crystal; symmetry; method; result; experiment
La2MgCu4Al3; P-4m2; r2SCAN meta-GGA; "bare Drude plasma energy 3.93 eV; lowest principal unscreened plasma frequency 3.23 eV; lowest-energy plasmon 12.72 eV; plasmonic quality factor −ε1/ε2 at 633 nm 0.46; solar absorptance of an opaque sample 36 %; visible light transmission (VLT) through a 10 nm film 32 %"; -
Zr3RhN; Cmcm; r2SCAN meta-GGA; "bare Drude plasma energy 3.19 eV; lowest principal unscreened plasma frequency 2.79 eV; lowest-energy plasmon 14.27 eV; plasmonic quality factor −ε1/ε2 at 633 nm 0.15; solar absorptance of an opaque sample 44 %; visible light transmission (VLT) through a 10 nm film 28 %"; -
HfMn3Rh4; Im-3m; r2SCAN meta-GGA; "bare Drude plasma energy 4.33 eV; lowest-energy plasmon 22.42 eV; plasmonic quality factor −ε1/ε2 at 633 nm 0.02; solar absorptance of an opaque sample 44 %; visible light transmission (VLT) through a 10 nm film 27 %; mean ε2 over 800–2500 nm (interband only, no Drude term) 27"; -
Zr2AlC; R-3m; r2SCAN meta-GGA; "bare Drude plasma energy 3.98 eV; lowest principal unscreened plasma frequency 2.30 eV; lowest-energy plasmon 16.79 eV; solar absorptance of an opaque sample 48 %; visible light transmission (VLT) through a 10 nm film 26 %; width of the energy range where the principal components of Re ε differ in sign 0.00 eV"; -
YInGe; Cmcm; r2SCAN meta-GGA; "bare Drude plasma energy 3.80 eV; lowest principal unscreened plasma frequency 3.16 eV; lowest-energy plasmon 13.71 eV; plasmonic quality factor −ε1/ε2 at 633 nm 0.03; solar absorptance of an opaque sample 41 %; visible light transmission (VLT) through a 10 nm film 18 %"; -
MnNi6As; P4/mmm; r2SCAN meta-GGA; "bare Drude plasma energy 4.19 eV; lowest principal unscreened plasma frequency 4.14 eV; lowest-energy plasmon 17.20 eV; plasmonic quality factor −ε1/ε2 at 633 nm 0.19; solar absorptance of an opaque sample 36 %; visible light transmission (VLT) through a 10 nm film 17 %"; -
Zn6Ga; R-3; r2SCAN meta-GGA; "bare Drude plasma energy 7.30 eV; lowest principal unscreened plasma frequency 6.91 eV; lowest-energy plasmon 12.05 eV; plasmonic quality factor −ε1/ε2 at 633 nm 0.73; solar absorptance of an opaque sample 19 %; visible light transmission (VLT) through a 10 nm film 8 %"; -
Ca3Ni2Si7; Cmmm; r2SCAN meta-GGA; "bare Drude plasma energy 4.72 eV; lowest principal unscreened plasma frequency 2.79 eV; lowest-energy plasmon 16.20 eV; plasmonic quality factor −ε1/ε2 at 633 nm 0.18; solar absorptance of an opaque sample 40 %; visible light transmission (VLT) through a 10 nm film 28 %"; -
Sc12Pt6Bi; Im-3; r2SCAN meta-GGA; "bare Drude plasma energy 1.63 eV; lowest-energy plasmon 12.68 eV; solar absorptance of an opaque sample 46 %; visible light transmission (VLT) through a 10 nm film 26 %; mean ε2 over 800–2500 nm (interband only, no Drude term) 35"; -
LaAu7Ga5; Imm2; r2SCAN meta-GGA; "bare Drude plasma energy 3.98 eV; lowest principal unscreened plasma frequency 3.25 eV; lowest-energy plasmon 11.99 eV; plasmonic quality factor −ε1/ε2 at 633 nm 0.96; solar absorptance of an opaque sample 26 %; visible light transmission (VLT) through a 10 nm film 22 %"; -
SrRh2Cu4; I4/mmm; r2SCAN meta-GGA; "bare Drude plasma energy 4.29 eV; lowest principal unscreened plasma frequency 4.11 eV; plasmonic quality factor −ε1/ε2 at 633 nm 0.23; solar absorptance of an opaque sample 40 %; visible light transmission (VLT) through a 10 nm film 26 %; width of the energy range where the principal components of Re ε differ in sign 0.00 eV"; -
Mn2Pt6B; Fm-3m; r2SCAN meta-GGA; "bare Drude plasma energy 3.94 eV; lowest-energy plasmon 23.92 eV; plasmonic quality factor −ε1/ε2 at 633 nm 0.11; solar absorptance of an opaque sample 39 %; visible light transmission (VLT) through a 10 nm film 16 %; mean ε2 over 800–2500 nm (interband only, no Drude term) 39"; -
MgAg2Au3; Cmmm; r2SCAN meta-GGA; "bare Drude plasma energy 7.52 eV; lowest principal unscreened plasma frequency 7.39 eV; plasmonic quality factor −ε1/ε2 at 633 nm 2.2; solar absorptance of an opaque sample 17 %; visible light transmission (VLT) through a 10 nm film 40 %; width of the energy range where the principal components of Re ε differ in sign 0.00 eV"; -
MoCo2Pt; I-4m2; r2SCAN meta-GGA; "bare Drude plasma energy 3.97 eV; lowest principal unscreened plasma frequency 3.38 eV; solar absorptance of an opaque sample 37 %; visible light transmission (VLT) through a 10 nm film 10 %; width of the energy range where the principal components of Re ε differ in sign 0.00 eV; mean ε2 over 800–2500 nm (interband only, no Drude term) 48"; -
Mg8Ir4B; Fd-3m; r2SCAN meta-GGA; "bare Drude plasma energy 3.08 eV; lowest-energy plasmon 14.88 eV; plasmonic quality factor −ε1/ε2 at 633 nm 0.07; solar absorptance of an opaque sample 40 %; visible light transmission (VLT) through a 10 nm film 21 %; mean ε2 over 800–2500 nm (interband only, no Drude term) 34"; -
Sr2Zn3Ga5; Ibam; r2SCAN meta-GGA; "bare Drude plasma energy 4.96 eV; lowest principal unscreened plasma frequency 4.71 eV; lowest-energy plasmon 12.59 eV; plasmonic quality factor −ε1/ε2 at 633 nm 0.17; solar absorptance of an opaque sample 37 %; visible light transmission (VLT) through a 10 nm film 23 %"; -
Ni2RhAl3; P4/mmm; r2SCAN meta-GGA; "bare Drude plasma energy 5.79 eV; lowest principal unscreened plasma frequency 5.73 eV; lowest-energy plasmon 19.67 eV; plasmonic quality factor −ε1/ε2 at 633 nm 0.34; solar absorptance of an opaque sample 40 %; visible light transmission (VLT) through a 10 nm film 42 %"; -
Zr6BBi2; P-62m; r2SCAN meta-GGA; "bare Drude plasma energy 1.87 eV; lowest principal unscreened plasma frequency 1.16 eV; lowest-energy plasmon 16.89 eV; solar absorptance of an opaque sample 47 %; visible light transmission (VLT) through a 10 nm film 27 %; width of the energy range where the principal components of Re ε differ in sign 0.00 eV"; -
LaAg4Zn; F-43m; r2SCAN meta-GGA; "bare Drude plasma energy 4.18 eV; lowest-energy plasmon 9.89 eV; plasmonic quality factor −ε1/ε2 at 633 nm 0.64; solar absorptance of an opaque sample 36 %; visible light transmission (VLT) through a 10 nm film 26 %; mean ε2 over 800–2500 nm (interband only, no Drude term) 42"; -
Ba2YCu3O7; Pmmm; r2SCAN meta-GGA; "bare Drude plasma energy 2.28 eV; lowest principal unscreened plasma frequency 0.47 eV; lowest-energy plasmon 18.95 eV; solar absorptance of an opaque sample 71 %; visible light transmission (VLT) through a 10 nm film 69 %; width of the energy range where the principal components of Re ε differ in sign 0.47 eV"; plasma energy 3.1 eV (300 K, optical reflectance and EELS)
Ta2Ni4Zn3; P-3m1; r2SCAN meta-GGA; "bare Drude plasma energy 3.53 eV; lowest principal unscreened plasma frequency 3.46 eV; lowest-energy plasmon 16.08 eV; solar absorptance of an opaque sample 46 %; visible light transmission (VLT) through a 10 nm film 20 %; width of the energy range where the principal components of Re ε differ in sign 0.00 eV"; -
Y3Ni2Rh2Si4; Immm; r2SCAN meta-GGA; "bare Drude plasma energy 3.23 eV; lowest principal unscreened plasma frequency 2.90 eV; lowest-energy plasmon 16.63 eV; plasmonic quality factor −ε1/ε2 at 633 nm 0.11; solar absorptance of an opaque sample 45 %; visible light transmission (VLT) through a 10 nm film 35 %"; -
SrRh4Zn8; I4/mmm; r2SCAN meta-GGA; "bare Drude plasma energy 5.09 eV; lowest principal unscreened plasma frequency 3.56 eV; lowest-energy plasmon 12.99 eV; plasmonic quality factor −ε1/ε2 at 633 nm 0.31; solar absorptance of an opaque sample 38 %; visible light transmission (VLT) through a 10 nm film 36 %"; -
Ti5NiZn4; P4/mmm; r2SCAN meta-GGA; "bare Drude plasma energy 4.28 eV; lowest principal unscreened plasma frequency 3.19 eV; lowest-energy plasmon 15.03 eV; solar absorptance of an opaque sample 43 %; visible light transmission (VLT) through a 10 nm film 26 %; width of the energy range where the principal components of Re ε differ in sign 0.00 eV"; -